Simulation summary

Formula  Space group  Case  Method  Remark  Result
amorphous indium gallium zinc oxide with an atomic ratio of In:Ga:Zn = 2:1:2  -  In atom (neighbours O at 2.00, 2.05, 2.08 and 2.10 Å; nearest metal Ga at 3.39 Å; 3.41 Å from the defect) at interstitial H (charge 0; as H on metal; nearest metals Zn at 1.7 Å, Ga at 3.0 Å, Zn at 3.4 Å, In at 3.4 Å and In at 3.5 Å)  r2SCAN meta-GGA  a learned potential made the glass; the structure isn't a minimum in HSE06; this form is never the stable one in HSE06  spin-up minus spin-down s-electron count in the atomic PAW sphere -0.001 electrons; p-orbital spin population in the atom's PAW sphere -0.001 electrons; spin-up minus spin-down d occupation in the atom's PAW sphere 0.000 electrons
amorphous InGaZnO4 cooled from the melt at 3 K/ps  -  In atom (neighbours O at 2.09, 2.20, 2.25, 2.28 and 2.28 Å; nearest metal Ga at 3.07 Å; 2.06 Å from the defect) with the most spin in its sphere at an O vacancy (charge +1; the missing O was bonded to 3 In and 1 Zn; nearest metals In at 2.1 Å, Zn at 2.2 Å, In at 2.6 Å, In at 3.1 Å and In at 3.3 Å)  HSE06 on r²SCAN geometries  not checked against measurements; a learned potential made the glass; it may ionize in a larger cell; this method's Ga and In couplings were 30 to 70% too small in two measured radicals; the isotropic part lacks core polarization; this form is never the stable one in HSE06  isotropic ¹¹⁵In HFCC 2993 MHz; smallest-magnitude principal value of the ¹¹⁵In hyperfine tensor 2951 MHz; ¹¹⁵In A-tensor principal value (middle by absolute value) 2951 MHz; largest-magnitude principal value of the ¹¹⁵In hyperfine tensor 3077 MHz
amorphous In-Ga-Zn oxide (In:Ga:Zn = 2:1:3)  -  Zn atom (bonded to 4 O; 3.08 Å from the defect) at an O vacancy (charge +2; the missing O was bonded to 1 In, 1 Ga and 2 Zn; nearest metals Zn at 1.8 Å, In at 2.1 Å, Zn at 2.5 Å, Ga at 2.7 Å and Zn at 3.1 Å)  HSE06 on r²SCAN geometries  such values missed their lab check; a learned potential made the glass; includes a lasting rearrangement of the glass  ⁶⁷Zn quadrupolar coupling constant C_Q 21.0 MHz
amorphous indium gallium zinc oxide with an atomic ratio of In:Ga:Zn = 1:3:6  -  O atom (bonded to 1 In, 1 Ga and 2 Zn; 2.88 Å from the defect) at interstitial H (charge +1; as a hydroxyl; nearest metals Zn at 2.5 Å, In at 2.5 Å, Zn at 2.8 Å, In at 2.8 Å and Zn at 2.8 Å)  LAK on r²SCAN geometries  such values missed their lab check; a learned potential made the glass  ¹⁷O C_Q -1.85 MHz
GaAl7N8  Cm, no. 8  cobalt incorporated on the aluminum sublattice (Co_Al), ordered compound, not a random alloy, Wyckoff site 2a, 4 × N at d_avg = 1.90 Å  DD-RSH-CAM  this method missed its lab check on levels  300 K emission peak width (FWHM) for capture of a CBM electron by the 0 charge state 0.63 eV
adsorbed CH2CHCHCH2O on Ru(0001)  -  -  rev-vdW-DF2  this method missed its lab check  formation energy (gas-phase references: CH4, H2O, H2) 2.64 eV
clean C54-TiSi2(001)  -  N atom (in C2H6NSn; bonded to 2 C and Sn) of reacted Sn(NMe2)4 (split into C2H6NSn (on Si and Ti), 2 × C2H6N (on Ti) and C2H6N (on Si)), adsorbate coverage of 0.64 per nm²  RPBE ΔSCF on r²SCAN+rVV10 geometries  its lab check passed, but had no case like this; the thin slab distorts; the surface is metastable, as it has a lower form; other products may be lower  N 1s XPS peak position on a Fermi-referenced binding-energy scale calibrated with one measured line 397.77 eV
calcium difluoride  Fm-3m, no. 225  cleavage on the (110) plane, fluorite-type structure, with a stepped cut in a cell of 3.84 × 10.87 Å  r²SCAN+rVV10 on r²SCAN geometries  not checked against measurements  relaxed work of separation W_sep for the lowest-energy structure found with r2SCAN (both surfaces combined) 1.576 J m-2
amorphous SiO2 with one OH group to six Si (modelled as Si36O75H6)  -  reaction Si-OH + NH3 → Si-NH2 + H2O of one molecule with one Si-OH bond, at one 1.61 Å bond picked for a low transition state, with the attacked Si bonded to 4 O, and the leaving O to 1 H and 1 Si at an angle of 131° to the bond, at the transition state  r²SCAN+rVV10  the glass is a bond-switching model; other bonds change too; the highest of 2 saddles  Bader charge on the attacked Si atom 3.22 e; Bader charge q(O) of the leaving atom -1.36 e; QTAIM charge of the molecule's N atom -1.58 e; net Bader charge on the transferring H 0.59 e
the gas-phase dissociation Al(O2CH)3 → Al(O2CH)2 + O2CH  -  -  r²SCAN-D4//ωB97X-D3(BJ)  not checked against measurements  BDE(0 K) 5.65 eV
CCCHCCHO* dissociation to CCCHCCO* + H* at the (111) surface of copper  -  -  optB88-vdW//rev-vdW-DF2  not checked against measurements  surface reaction energy ΔE, each adsorbate in its own cell 0.57 eV
the aqueous equilibrium [NbOF2(OH)(H2O)2] + HF ⇌ [NbOF3(H2O)2] + H2O  -  -  LC-ωPBE-D3(BJ)/SMD//B3LYP-D4 with no outer waters  not checked against measurements, and ωB97M-V/SMD's mean absolute error on binding constants is 8.1 log units  decadic logarithm of K_eq at 25 °C 7.6
B3 aluminum monophosphide  -  fluorine incorporated on the phosphorus sublattice (F_P), +2 charge state, F displaced from the lattice site on relaxation, without phonon–carrier scattering  PBEsol (partly with r²SCAN force constants) + T-matrix and Boltzmann transport  the same calculation in r2SCAN missed its lab check on dopants that give free carriers; the defect's scattering is probably a little low  defect concentration n_d that lowers κ_L by 10% at 300 K 4.3e+18 per cm³; defect concentration n_d that lowers κ_L by 50% at 300 K 6.3e+19 per cm³
ZnO (P63mc) with Hf on 2.08% of the Zn sites (8.8×10²⁰ cm⁻³)  -  periodic array of neutral dopants, at the undoped r2SCAN lattice, no spin-orbit coupling  HSE06 on r²SCAN geometries  not checked against measurements  electron Fermi energy referenced to the conduction band edge 1.483 eV
monoclinic HfO2  P21/c  Ti on Hf's site next to a vacancy of O, charge 0, spin 1, on the O site with 3 Hf at a mean 2.08 Å, about C1 symmetry, nucleus: O with 4 Hf at 2.12 to 2.32 Å, 4.33 Å from the atom with the most spin  PBEsol on HSE06 geometries  -  isotropic part of the ¹⁷O hyperfine tensor -4.35 MHz; anisotropic part b of the ¹⁷O hyperfine interaction (A∥ = a_iso + 2b) -1.62 MHz; ¹⁷O C_Q -0.91 MHz; Voronoi atomic spin population ρ 0.055 electrons
Ir(CH3C(O)CC(CH3)O) on the Ir(111) surface  -  -  rev-vdW-DF2  -  minimum Ir(ads)-Ir(surf) bond distance 2.40 angstrom; nearest-neighbour C_ads–Ir_surf distance 2.11 angstrom; nearest-neighbour O_ads–Ir_surf distance 2.08 angstrom; maximum C-C bond length within the adsorbate 1.52 angstrom; r(Ir–O) within the adsorbate 1.90 angstrom; longest C-O bond length in the adsorbate 1.42 angstrom
gas-phase dissociation GaMe3(AsH3) → GaMe3 + AsH3  -  -  CCSD(T)//ωB97X-D3(BJ)  not checked against measurements  BDE(0 K) 0.22 eV
beryllium-doped ZrO2 in the polar Pca2_1 phase, Be on 6.25% of cation sites with compensating V_O on 3.12% of O sites  -  stress-free, one Zr30Be2O62 SQS, monodomain, 1 = long axis, 3 = polarization direction with fluorite as the nonpolar reference  DFT (PBEsol)  not checked against measurements  elastic stiffness constant C11 328 GPa; elastic stiffness constant C22 334 GPa; elastic stiffness constant C33 335 GPa; elastic stiffness constant C23 115 GPa; elastic stiffness constant C13 101 GPa; elastic stiffness constant C12 127 GPa
reaction HMe-amd* → Me-amd* + H* on Co/Si-terminated CoSi(100)  -  HMe-amd: N,N'-dimethylacetamidine, Me-amd: N,N'-dimethylacetamidinate  rev-vdW-DF2  this method missed its lab check  activation energy from the adsorbed reactant 0.63 eV; apparent activation barrier, referenced to the gas-phase reactant -1.28 eV
S at the coincidence-site interface joining Cu(001) to TiN(001)  -  on the highest-compression Cu site, 1 solute per 0.83 nm², 13:9 surface-cell ratio, 33.7° in-plane rotation, TiN under 1.5% and 1.5% strain  r2SCAN meta-GGA  not checked against measurements; an idealized interface, with no sites tried inside the TiN  segregation energy ΔE_seg from a bulk Cu substitutional site (negative if bound) -0.52 eV
antipolar orthorhombic (Pbca) HfO2 co-doped with 3.12 cat.% Y and 3.12 cat.% Nb  -  no applied stress, one SQS realization with cell contents Hf30YNbO64  DFT-LDA  not checked against measurements  smallest pseudocubic lattice constant 4.954 angstrom; intermediate edge length of the pseudocubic cell 5.007 angstrom; longest pseudocubic axis 5.180 angstrom
Rh5Ge3  Pbam, no. 55  r2SCAN-relaxed structure, c < a < b  LAK  -  average Fermi velocity 2.70 ×10⁵ m/s
gaseous MeCHO  -  name: acetaldehyde  binary-encounter-Bethe (BEB) theory on Hartree-Fock orbitals with an ωB97M-V threshold  -  σ_max (total electron-impact ionization) 6.17 Å²
gas-phase dissociative ionization e⁻ + Ir(MeCp)(C4H6) → Ir(MeCp) + 1,3-C4H6⁺ + 2 e⁻  -  ligand: butadiene  ωB97M-V//ωB97X-D3(BJ)  not checked against measurements  thermochemical threshold at 0 K 13.48 eV
tetragonal (P42/nmc) ZrO2 doped with 12.5 at.% Te (cation basis)  -  no applied stress, one SQS realization with cell contents Zr28Te4O64  DFT (PBEsol)  not checked against measurements  smallest pseudocubic lattice constant 5.113 angstrom; intermediate edge length of the pseudocubic cell 5.119 angstrom; longest pseudocubic axis 5.224 angstrom
the gas-phase dissociative electron attachment e⁻ + SiHCl2I → SiCl2I⁻ + H  -  -  PBE0-D3(BJ)//ωB97X-D3(BJ)  not checked against measurements  thermochemical threshold at 0 K 0.61 eV
WSe2–MoSe2 bilayer stacked AbA–BaB with the upper MoSe2 layer rotated in plane by 180°  -  stacking listed bottom to top, anions in uppercase, layers strained to a common in-plane lattice constant  optB86b-vdW  not checked against measurements  energy of the valence band top measured from the vacuum level above -5.280 eV; E_CBM − E_vac (top side) -4.044 eV
gas-phase dissociation Hf(NH2)(NMe2)3⁻ → Hf(NH2)(NMe2)2 + NMe2⁻  -  -  ωB97M-V//ωB97X-D3(BJ)  not checked against measurements; the ion is at best metastable  energy of dissociation at 0 K 2.87 eV
F⁻-mediated splitting of SiF3-SnH3 (SiGeSn model cluster) at its Si–Sn bond under aqueous conditions  -  associative pathway, 3 additional explicit waters, etchant concentration 1 mol/L  PBE0-D3(BJ)/SMD//B3LYP-D4  this method missed its lab check; the change with temperature is unreliable; rough, as its top isn't a saddle  log10 of the Eyring rate constant per bond (s⁻¹) at 80 °C and 1 M etchant 6.8
bixbyite diindium trioxide  -  chromium incorporated on the indium sublattice (Cr_In), In site with 6 O ligands, mean bond length 2.19 Å, net spin moment 1 μB when the charge is +2 and 2 μB when it is +1  HISS  this method missed its lab check  ε(+/2+) − E_v 0.65 eV; E_c − ε(+/2+) 2.90 eV
free-standing (110) slab of nonpolar orthorhombic (Pbcn) Hf0.5Zr0.5O2 with 3 cation layers  -  5.0 x 5.7 x 5.2 Å reference cell for hkl, interleaved Hf and Zr planes, uncovered surfaces  one-shot HSE06 on r²SCAN+rVV10 orbitals and geometries  this method missed its lab check; the k-mesh can miss a band edge  ionization energy from the bulk VBM averaged over both surfaces 7.69 eV
low quartz (silicon(IV) oxide)  -  beryllium incorporated on the silicon sublattice (Be_Si), N↑ − N↓ equivalent to 0 μB at q = 0 and 1 μB at q = -1  HISS  the spin is unsure; a lower electronic state was found; one vibration describes it poorly; such barriers missed their lab check, and real ones can be far lower  electron capture barrier from Marcus theory (initial charge state 0) 0.18 eV; classical hole capture barrier at charge -1 from the configuration coordinate diagram 0.01 eV; Marcus barrier for valence-band hole capture by the -1 charge state 0.09 eV